TbPdIn (P-62m): calculated and measured properties

Lattice constant a
- lab: 7.647 Å (Fe2P type)
- calculated, PBEsol: 7.604 Å

Lattice constant c
- lab: 3.843 Å (Fe2P type)
- calculated, PBEsol: 3.816 Å